Within ωB97M-V//ωB97X-D3(BJ), gaseous CoCl2(PMe3) (name: dichloro(trimethylphosphine)cobalt) (remark: spin-contaminated) is found to have a root-mean-square radius of the orbital emptied on vertical ionisation of 2.2 Å.

Within ωB97M-V//ωB97X-D3(BJ), gaseous GaMe(vinyl) (name: methyl(vinyl)gallium) is found to have a root-mean-square radius of the orbital emptied on vertical ionisation of 1.9 Å.

gaseous GaMe(SiMe3) (name: methyl(trimethylsilyl)gallium) was studied in ωB97M-V//ωB97X-D3(BJ), where its root-mean-square radius of the orbital emptied on vertical ionisation equals 2.0 Å.

Within ωB97M-V//ωB97X-D3(BJ), gaseous Si(CF3)F (name: fluoro(trifluoromethyl)silicon) is found to have a root-mean-square radius of the orbital emptied on vertical ionisation of 1.7 Å.

Within ωB97M-V//ωB97X-D3(BJ), gaseous SiEtF (name: ethylfluorosilicon) is found to have a root-mean-square radius of the orbital emptied on vertical ionisation of 1.7 Å.

Within ωB97M-V//ωB97X-D3(BJ), gaseous AlMe2(PH3) (name: dimethyl(phosphine)aluminium) is found to have a root-mean-square radius of the orbital emptied on vertical ionisation of 2.0 Å.

Within ωB97M-V//ωB97X-D3(BJ), gaseous HfF4(PMe3) (name: tetrafluoro(trimethylphosphine)hafnium) is found to have a root-mean-square radius of the orbital emptied on vertical ionisation of 1.9 Å.

Within ωB97M-V//ωB97X-D3(BJ), gaseous MoO2Cl(NEt2) (name: chloro(diethylamido)dioxomolybdenum) is found to have a root-mean-square radius of the orbital emptied on vertical ionisation of 1.9 Å.

gaseous SiMe2(OiPr) (name: isopropoxodimethylsilicon) was studied in ωB97M-V//ωB97X-D3(BJ), where its root-mean-square radius of the orbital emptied on vertical ionisation equals 1.8 Å.

Within ωB97M-V//ωB97X-D3(BJ), gaseous CFClBr (name: bromochlorofluoromethyl radical) is found to have a root-mean-square radius of the orbital emptied on vertical ionisation of 1.6 Å.

Within ωB97M-V//ωB97X-D3(BJ), gaseous AlMeEt (name: ethyl(methyl)aluminium) is found to have a root-mean-square radius of the orbital emptied on vertical ionisation of 1.9 Å.

Within ωB97M-V//ωB97X-D3(BJ), gaseous BCl(AsH3) (name: (arsine)chloroboron) is found to have a root-mean-square radius of the orbital emptied on vertical ionisation of 2.1 Å.